Computed values

Au₃Pd₃Mg₂ [Pmmm, orthorhombic] by DFT-r2SCAN (remark: metallic, and in good metals electrons carry most of the heat) → bulk over shear modulus 2.54, longitudinal sound speed 4.15 km/s, transverse sound speed 2.11 km/s, mean sound speed 2.36 km/s, Debye temperature 279 K, minimum lattice thermal conductivity 0.73 W/(m K)
Al₅Co₆Cr [Cmmm, orthorhombic] by DFT-r2SCAN (remark: metallic, and in good metals electrons carry most of the heat) → bulk over shear modulus 1.66, longitudinal sound speed 7.17 km/s, transverse sound speed 4.14 km/s, mean sound speed 4.60 km/s, Debye temperature 608 K, minimum lattice thermal conductivity 1.7 W/(m K)
Pt₃Ca₂ [Cmce, orthorhombic] by DFT-r2SCAN (remark: metallic, and in good metals electrons carry most of the heat) → bulk over shear modulus 2.69, longitudinal sound speed 3.80 km/s, transverse sound speed 1.89 km/s, mean sound speed 2.12 km/s, Debye temperature 229 K, minimum lattice thermal conductivity 0.55 W/(m K)
Zn₅Pt₄Ir [P4/mmm, tetragonal] by DFT-r2SCAN (remark: metallic, and in good metals electrons carry most of the heat) → bulk over shear modulus 3.02, longitudinal sound speed 4.36 km/s, transverse sound speed 2.09 km/s, mean sound speed 2.35 km/s, Debye temperature 290 K, minimum lattice thermal conductivity 0.82 W/(m K)
SnMnMgLaO₆ [Pc, monoclinic] by r2SCAN+U → bulk over shear modulus 2.10, longitudinal sound speed 6.29 km/s, transverse sound speed 3.39 km/s, mean sound speed 3.79 km/s, Debye temperature 493 K, minimum lattice thermal conductivity 1.4 W/(m K)
RbBS₂ [R3̄c, rhombohedral] by r2SCAN+rVV10 → bulk over shear modulus 3.70, longitudinal sound speed 3.22 km/s, transverse sound speed 1.43 km/s, mean sound speed 1.62 km/s, Debye temperature 161 K, minimum lattice thermal conductivity 0.38 W/(m K)
Fe3GeC [C2/c] by DFT-r2SCAN (remark: metallic, and in good metals electrons carry most of the heat) → bulk over shear modulus 2.61, longitudinal sound speed 5.55 km/s, transverse sound speed 2.80 km/s, mean sound speed 3.14 km/s, Debye temperature 417 K, minimum lattice thermal conductivity 1.2 W/(m K)
Nb6PtGa [Pm-3] by DFT-r2SCAN (remark: metallic, and in good metals electrons carry most of the heat) → bulk over shear modulus 2.40, longitudinal sound speed 5.53 km/s, transverse sound speed 2.87 km/s, mean sound speed 3.21 km/s, Debye temperature 370 K, minimum lattice thermal conductivity 0.94 W/(m K)
orthorhombic SiP by r2SCAN+rVV10 → bulk over shear modulus 1.42, longitudinal sound speed 5.41 km/s, transverse sound speed 3.26 km/s, mean sound speed 3.60 km/s, Debye temperature 390 K, minimum lattice thermal conductivity 0.88 W/(m K)
Ti₄ScN₆ [Cmcm, orthorhombic] by DFT-r2SCAN (remark: metallic, and in good metals electrons carry most of the heat) → bulk over shear modulus 1.56, longitudinal sound speed 9.74 km/s, transverse sound speed 5.73 km/s, mean sound speed 6.35 km/s, Debye temperature 875 K, minimum lattice thermal conductivity 2.5 W/(m K)
Fe₄P₃O₁₂ [Cc, monoclinic] by r2SCAN+U → bulk over shear modulus 2.71, longitudinal sound speed 6.98 km/s, transverse sound speed 3.47 km/s, mean sound speed 3.90 km/s, Debye temperature 509 K, minimum lattice thermal conductivity 1.5 W/(m K)
Cs3TiBr6 [C2/c] by r2SCAN+U+rVV10 → bulk over shear modulus 2.23, longitudinal sound speed 2.18 km/s, transverse sound speed 1.15 km/s, mean sound speed 1.29 km/s, Debye temperature 112 K, minimum lattice thermal conductivity 0.21 W/(m K)
Zn₄AuZr [P6/mmm, hexagonal] by DFT-r2SCAN (remark: metallic, and in good metals electrons carry most of the heat) → bulk over shear modulus 2.51, longitudinal sound speed 4.34 km/s, transverse sound speed 2.21 km/s, mean sound speed 2.48 km/s, Debye temperature 293 K, minimum lattice thermal conductivity 0.77 W/(m K)
Ag₃Sc₂Y [P4/mmm, tetragonal] by DFT-r2SCAN (remark: metallic, and in good metals electrons carry most of the heat) → bulk over shear modulus 2.66, longitudinal sound speed 4.35 km/s, transverse sound speed 2.18 km/s, mean sound speed 2.44 km/s, Debye temperature 263 K, minimum lattice thermal conductivity 0.63 W/(m K)
zinc-blende MnSe [F-43m] by DFT-r2SCAN → bulk over shear modulus 3.49, longitudinal sound speed 4.01 km/s, transverse sound speed 1.83 km/s, mean sound speed 2.06 km/s, Debye temperature 210 K, minimum lattice thermal conductivity 0.50 W/(m K); vs experimental value: MnSe (cubic, Fm-3m): Debye temperature = 360 K
Sr4GeSi3 [Pmm2] by DFT-r2SCAN (remark: metallic, and in good metals electrons carry most of the heat) → bulk over shear modulus 1.38, longitudinal sound speed 4.88 km/s, transverse sound speed 2.96 km/s, mean sound speed 3.28 km/s, Debye temperature 321 K, minimum lattice thermal conductivity 0.65 W/(m K)